Computed values

* Ti4InSnC2 (11-20) surface (P-6m2, no. 187), 4.7 Å thick film: LDA (remark: doubtful: it includes the strain energy of another functional's geometry) γ_surf 2.42 J m⁻²